With LDA, we obtain for CsYIn2Cl6 [R3] (remark: doubtful: it relaxed to a cell whose proportions differ from the given one's by over 8%) a formation energy of -1.79 eV/atom.